First-principles data

Q: What does rev-vdW-DF2 give for an ordered monolayer of the thiol C12H26S (R-SH → RS* + ½ H2, R = dodecyl) on (111) face of bare nickel (grafting density 3.85 molecules/nm², 1 per simulation cell) (remark: not checked against measurements; uncertain by about 0.2 μB)?
A: The spin moment change Δm$_s$ of the FM slab on coating is -0.5 μB per molecule.